At the r2SCAN + Landauer transport level, Co at the (11-23)[1-100] symmetric tilt boundary in hexagonal close-packed Ru (substituting for Ru, 3.63 solute atoms per nm²) (remark: this method missed its lab check on pure metals' clean boundaries; the solute changed the boundary's structure; what a magnetic solute adds depends strongly on the functional; the functionals differ on the solute's moment; may not be converged) shows an increase in resistance-area product over the clean boundary of -0.015 fΩ m², a specific resistance (resistance × area) of 0.634 fΩ m², a 1 − T̄ (T̄ = mean electron transmission probability) of 52.5 % and a G/A (Landauer) of 0.8273 ×10¹⁵ S/m².
At the r2SCAN + Landauer transport level, interstitial C at the Σ27 35.4° asymmetric GB (1 -4 1)/(-11 -4 5) in fcc Cu (site ranked 22 of 65 from the most stable by a learned potential, 1.23 solute atoms per nm²) (remark: this method missed its lab check on pure metals' clean boundaries) shows an increase in resistance-area product over the clean boundary of 0.116 fΩ m², a specific resistance (resistance × area) of 0.283 fΩ m², a 1 − T̄ (T̄ = mean electron transmission probability) of 24.2 % and a G/A (Landauer) of 0.8568 ×10¹⁵ S/m².
At the LAK + Landauer transport level, O at the Σ11(113)[1-10] STGB in bcc Mo (interstitial, 3.04 solute atoms per nm²) (remark: the same calculation in r2SCAN missed its lab check on pure metals' clean boundaries; may not be converged) shows an increase in resistance-area product over the clean boundary of 0.239 fΩ m², a specific resistance (resistance × area) of 1.15 fΩ m², a 1 − T̄ (T̄ = mean electron transmission probability) of 57.5 % and a G/A (Landauer) of 0.5001 ×10¹⁵ S/m².
At the LAK + Landauer transport level, silicon on the Al sublattice at the Σ3 (112)[1-10] symmetric tilt grain boundary in NiAl with the CsCl structure (1.24 solute atoms per nm²) (remark: the same calculation in r2SCAN missed its lab check on pure metals' clean boundaries; may not be converged) shows an increase in resistance-area product over the clean boundary of 0.023 fΩ m², a specific resistance (resistance × area) of 0.329 fΩ m², a 1 − T̄ (T̄ = mean electron transmission probability) of 25.6 % and a G/A (Landauer) of 0.7778 ×10¹⁵ S/m².